MACE-MPA-0 (machine-learned potential) gives a neutral Ge_In center (5-fold site) in In3GeO6 [Cmc2_1, orthorhombic] (40 atoms per supercell, pure elements as reference) a defect formation enthalpy ΔH_f of 0.20 eV. r2SCAN-L predicts that a neutral V_Au center (site 2 of 2) in MgAu6In [P-6m2, hexagonal] (24 atoms per supercell, pure elements as reference) (remark: doubtful: it includes the strain energy of another functional's geometry) has a defect formation enthalpy ΔH_f of 0.21 eV. DFT (LDA) gives a neutral V_Cd center (site 1 of 2) in Cd2Zn5S7 [R3m, rhombohedral] (42 atoms per supercell, pure elements as reference) (remark: doubtful: it includes the strain energy of another functional's geometry) a defect formation enthalpy ΔH_f of 3.91 eV. DFT (PBEsol) gives a neutral V_Sb center (site 3 of 8) in InGa6AlSb8 [P1, triclinic] (32 atoms per supercell, pure elements as reference) a defect formation enthalpy ΔH_f of 2.50 eV. DFT (PBEsol) gives a neutral Nb_Al center (next to 8 Al and 4 Mo) in TiNbMo2Al12 [I4/mmm, tetragonal] (32 atoms per supercell, pure elements as reference) a defect formation enthalpy ΔH_f of 0.63 eV. PET-OMat-S (machine-learned potential) predicts that a neutral V_Zr center in Zr2CoNi9 [P4/mmm, tetragonal] (48 atoms per supercell, pure elements as reference) has a defect formation enthalpy ΔH_f of 3.43 eV. PET-OMat-S (machine-learned potential) predicts that a neutral Cs_i center in Cs3H2F [P-3m1, trigonal] (24 atoms per supercell, pure elements as reference) has a defect formation enthalpy ΔH_f of 2.29 eV. DFT (r2SCAN) predicts that a neutral V_Te center (site 2 of 2) in Zn5S2SeTe2 [R3m, rhombohedral] (40 atoms per supercell, pure elements as reference) has a defect formation enthalpy ΔH_f of 3.08 eV. r2SCAN+rVV10 gives a neutral V_Co center in Rb2CoNi2S4 [Fmmm, orthorhombic] (36 atoms per supercell, pure elements as reference) a defect formation enthalpy ΔH_f of 1.74 eV. r2SCAN+SOC gives a neutral Ti_i center in TiMo3Te8 [P-6m2, hexagonal] (36 atoms per supercell, pure elements as reference) (remark: doubtful: it includes the strain energy of another functional's geometry) a defect formation enthalpy ΔH_f of 1.08 eV. vdW-DF2 gives a neutral Sn_Ge center in a sheet of Ge2SnF8 (33 atoms per supercell, pure elements as reference) (remark: doubtful: it includes the strain energy of another functional's geometry) a defect formation enthalpy ΔH_f of -0.61 eV. optPBE-vdW gives a neutral V_Ag center (4-fold site) in La2Ag3Zn4In [P-4m2, tetragonal] (30 atoms per supercell, pure elements as reference) (remark: doubtful: it includes the strain energy of another functional's geometry) a defect formation enthalpy ΔH_f of 0.92 eV. r2SCAN+SOC gives a neutral Au_Pd center in PdAu2Ag5 [Pbam, orthorhombic] (32 atoms per supercell, pure elements as reference) (remark: doubtful: it includes the strain energy of another functional's geometry) a defect formation enthalpy ΔH_f of 0.22 eV. MACE-MPA-0 (machine-learned potential) gives a neutral V_Se center in Ni2Se3 [R-3c, rhombohedral] (30-atom cell, Ni-rich growth conditions) a defect formation enthalpy ΔH_f of 0.48 eV. DFT (LDA) predicts that a neutral V_Ti center (site 4 of 4) in Ti7CN6 [C2/m, monoclinic] (42 atoms per supercell, pure elements as reference) (remark: doubtful: it includes the strain energy of another functional's geometry) has a defect formation enthalpy ΔH_f of 4.24 eV. rSCAN predicts that a neutral As_i center in Ga4Al4P5As3 [Pmm2, orthorhombic] (32 atoms per supercell, pure elements as reference) (remark: doubtful: it includes the strain energy of another functional's geometry) has a defect formation enthalpy ΔH_f of 3.76 eV.